| compound | space group | system | functional | remark | result |
|---|---|---|---|---|---|
| InAl2NAs2 | P3m1 | - | r²SCAN | - | unit cell dimension a 3.859 Å; cell parameter along the c axis 9.369 Å; ρ_calc 4.572 g cm⁻³; mean nearest-neighbour distance 2.210 Å; average distance between As and its 4 nearest neighbours 2.437 Å |
| NbAgIrCu | No. 47 | - | r²SCAN | - | formation enthalpy 0.08 eV atom⁻¹ |
| Co2NiPdSi4 | No. 1 | SL with (m, n) = (1, 1) | PET-OMat-S (machine-learned potential) | - | V/N 11.9 Å³/atom |
| Pt2Pd2Ni2AlGa | Pmmm | 2 + 2 superlattice | LDA | - | net magnetization 0.06 μ_B/atom |
| AgPtB | No. 187 | SL with (m, n) = (2, 2) | LDA | - | formation enthalpy 0.22 eV atom⁻¹ |
| Fe3CoAl2In2 | No. 99 | SL with (m, n) = (2, 2) | SevenNet-l3i5 (machine-learned potential) | - | arithmetic mean of the Voigt and Reuss shear moduli 65.70 GPa; VRH Young's modulus 172.7 GPa; highest Γ-point phonon frequency of the simulation cell 343.2 cm^-1; VRH Poisson's ratio 0.315; longitudinal wave velocity of the polycrystalline aggregate 5.582 km s⁻¹; polycrystalline transverse sound velocity 2.904 km s⁻¹ |
| LiHg2InSe2S2 | No. 5 | SL with (m, n) = (1, 1) | rSCAN | - | V/N 25.9 Å³/atom |
| Pd4GeSi | No. 123 | - | r²SCAN | - | electronic density of states near the Fermi level (within about 0.4 eV) 0.379 states/eV per atom |
| Sr3Zn | No. 123 | - | LDA | doubtful: it includes the strain energy of another functional's geometry | formation enthalpy 0.10 eV atom⁻¹ |
| Cu3In | No. 139 | - | vdW-DF-C09 | doubtful: it relaxed to a cell whose proportions differ from the given one's by over 8% | theoretical band-gap energy 0.00 eV |
| TaNiPt | No. 38 | SL with (m, n) = (1, 1) | EAM (force field) | - | elastic Debye temperature θD 206.4 K |
| TiCr2 | No. 227 | - | GGA-PBEsol | - | electronic density of states near the Fermi level (within about 0.4 eV) 0.651 states/eV per atom; arithmetic mean of the Voigt and Reuss shear moduli 78.54 GPa; VRH Young's modulus 210.1 GPa; single-crystal elastic constant C11 309.9 GPa; single-crystal elastic constant C12 167.7 GPa; single-crystal elastic constant C44 83.90 GPa |